Simulation summary

O vacancy near the interface of a-Al2O3 on In2O3(001) in the bixbyite (Ia-3) structure, d = 3.0 Å from interface 1 into a-Al2O3, local coordination 3 × Al by DFT-HSE06 (remark: one site in one model; one charge is only metastable; this method missed its lab check) -> E(+1/0) − EV in bixbyite In2O3 2.79 eV, transition level below conduction band of bixbyite In2O3 (+1/0) -0.19 eV, +1/0 trap level above the valence band edge of amorphous Al2O3 2.84 eV, depth of the (+1/0) defect level below the conduction band edge of amorphous Al2O3 2.60 eV
Si diffusion along the Σ5 (001) twist grain boundary in bcc W by DFT-r2SCAN (remark: this method missed its lab check) -> substitutional silicon energy relative to the most stable silicon state there 0.00 eV, relative energy of the Si interstitial or interstitialcy, referenced to the most stable Si state there 0.67 eV